formula  functional  remark  log10 of the forward rate constant in s⁻¹ at 200 °C, per site at unit coverages  log10 of the forward rate constant in s⁻¹ at 300 °C, per site at unit coverages  log10 of the forward rate constant in s⁻¹ at 400 °C, per site at unit coverages  log10 of the reverse reaction rate per site in s⁻¹ at unit coverages and 300 °C
*CH$_3$C(C)C(CH$_2$)(CH$_3$)O + *O → *CH$_3$C(C)C(CH)(CH$_3$)O + *OH on Ru(0001)  harmonic transition-state theory on rev-vdW-DF2  this method missed its lab check on barriers  -2.7  0.0  2.0  4.7